Compound	Symmetry	Case	Theory	Remark	Result
BaZn$_{2}$GaP (barium zinc gallium phosphide)	I4mm	neutral Ga$_{\mathrm{Zn}}$ defect, 25-atom supercell	DFT (r2SCAN)	-	mean outward shift of the defect site's first shell of neighbours 0.019 Å; largest shift of a host atom 0.052 Å
Ti4Ir2Co	R-3m	neutral Co-on-Ir antisite, 28-atom cell	HSE03	doubtful	net spin moment of the cell 3.723 μB
RuCuZn$_{2}$ intermetallic	Fm$\bar{3}$m	-	DFT (r2SCAN)	-	volume 12.9 Å³/atom
EuCuGa$_{3}$ intermetallic	I4mm	(100) surface, 8.4 Å thin film	DFT-PBEsol	not the ground state	surface energy 1.18 J/m2
Ag$_{2}$Sn intermetallic	-	(100) thin film, thickness ≈ 7 Å	DFT-PBEsol	-	lattice constant a 3.640 Å; lattice constant b 8.688 Å; mean distance to the nearest neighbour 2.820 Å; height between the outermost atoms 5.390 Å
Ga$_{2}$AlP$_{3}$ (gallium aluminum phosphide)	Cm	neutral V$_{\mathrm{Ga}}$ defect (site 4 of 4), supercell size: 36 atoms, reference: pure elements	DFT (r2SCAN)	-	defect formation energy 4.89 eV
CaAuGa intermetallic	Imm2	(100) surface, 9.0 Å thin film	PET-OMat-S (machine-learned potential)	-	surface energy 0.83 J/m2
BaZn5	Cmcm	Cd substituting for Zn (site 2 of 3), 1 in 20	r2SCAN+D4	-	density of states within about 0.4 eV of the Fermi level 0.378 states/eV per atom
In2Al3BAs6	Cm	-	hybrid DFT (HSE06)	-	computed widest gap near the Fermi level 1.081 eV; computed gap between filled and empty levels 1.081 eV
Zn3Ta2O8	C2/c	B substituting for Zn (site 2 of 2), 1 in 6	r2SCAN+D3(BJ)-ATM	doubtful: it includes the strain energy of another functional's geometry	substitution energy 1.11 eV
Cd5SeTe4	Imm2	-	DFT (r2SCAN)	-	hole mass (harmonic mean over directions) 0.224 m_e
titanium orthosilicate	P$\bar{4}$2$_{1}$m	neutral Ti$_{\mathrm{Si}}$ defect, supercell size: 48 atoms, reference: pure elements	MACE-MPA-0 (machine-learned potential)	-	defect formation energy -1.18 eV
Sn$_{2}$GeSi$_{2}$	P1	-	optB86b-vdW	-	computed widest gap near the Fermi level 0.216 eV; computed gap between filled and empty levels 0.216 eV
CdZn2Se2Te	Cm	neutral Zn vacancy (site 3 of 4), 36-atom cell	r2SCAN+D4	-	computed widest gap near the Fermi level 1.432 eV; computed gap between filled and empty levels 0.000 eV
Tl$_{2}$ZnSnSe$_{4}$ (thallium zinc tin selenide)	I$\bar{4}$2m	(100) surface, 4.0 Å thin film	hybrid DFT (HSE06)	-	electron affinity 4.40 eV
K$_{2}$HgTe$_{2}$ (potassium mercury telluride)	Ibam	Bi$_{\mathrm{Te}}$ defect, on 1 of 12 sublattice sites	hybrid DFT (HSE06)	-	computed widest gap near the Fermi level 0.930 eV; computed gap between filled and empty levels 0.930 eV; net spin moment of the cell 1 μB; largest spin moment on one atom 0.398 μB